Simulation summary

At the GGA-PBEsol level, BrCs₄FH₂ (space group No. 47) (remark: doubtful: the cell and its end members may not have kept one structure) shows an excess enthalpy over a mechanical mixture of Pmmm Cs₄H₃Br and Pmmm Cs₄F₃Br of -9.863 meV per atom.
According to r²SCAN, BaS₃Sr₂ (space group No. 164) has a lattice parameter along the a axis of 4.359 Å and a c lattice constant of 10.71 Å.
According to r2SCAN+SOC, a neutral indium-site vacancy (V_In) in InIr₂Mg (space group No. 123) (32-atom cell, from the pure elements) has a ΔEf of 4.10 eV.
At the GGA-PBEsol level, the (010) surface of Hf2NiGeSi (space group C2/m) (7.7 Å film) shows a WF of 4.40 eV.
At the HSE level, Cd₄HgSTe₄ (112̄0) (space group No. 160) (4.5 Å film) shows an E_vac − E_CBM of 3.27 eV.
According to r²SCAN, PtRh₄ (100) (space group No. 87) (9.0 Å film) has a N(E) within ~0.2 eV of EF of 1.499 states/eV per atom.
At the GGA-PBEsol level, a neutral potassium-site vacancy (V_K) in K₂O₄U (space group No. 139) (35-atom cell, from the pure elements) shows a ΔEf of 3.82 eV.
According to rev-vdW-DF2, silicon at the manganese position (Si_Mn) in Al₁₂Mn (space group No. 204) (1 in 4) has a N(E) within ~0.4 eV of EF of 0.398 states/eV per atom.
At the r²SCAN level, a neutral carbon-site vacancy (V_C) in CNO₂Y₄ (space group No. 139) (32-atom cell) shows an average outward relaxation of the first-neighbor shell around the defect of 0.077 Å and a max. displacement of host atoms of 0.111 Å.
At the HSE level, CaHf₉Mg₂N₃ (space group No. 164) shows a N(E) within ~0.4 eV of EF of 0.463 states/eV per atom.
At the PET-MAD-S 1.6 (machine-learned potential) level, silicon at the boron position (Si_B) (site 3 of 4) in As₃B₄Ga₂Sb₃ (space group No. 156) (1 in 12) shows a ΔE_sub of 0.30 eV.
At the RS-DDH level, BiI₆InNa₂ (space group No. 146) shows a theoretical maximum bandgap in the neighbourhood of the Fermi energy of 2.655 eV and a theoretical energy gap between occupied and unoccupied states of 2.655 eV.
According to HSE, MgO₄S (110) (space group No. 141) (7.0 Å film) has a theoretical direct gap Eg,dir of 6.991 eV.
At the MACE-MPA-0 (machine-learned potential) level, CSc₂ (space group No. 164) shows a mean atomic volume of 18.2 Å³ per atom.
According to OFR2, CrFe2Rh (space group I4/mmm) (remark: doubtful: it includes the strain energy of another functional's geometry) has a heat of formation of 0.03 eV atom⁻¹.
According to mTASK, the (100) surface of HfWS4 (space group P21) (11.3 Å film) (remark: doubtful: the gap is so narrow that the bands may be crossed or inverted) has a theoretical band gap of 0.03 eV.